- Al3Ga3As4Sb2 (space group Cm), (010) surface, thickness t = 18.8 Å: RPBE electron affinity χ 4.0 eV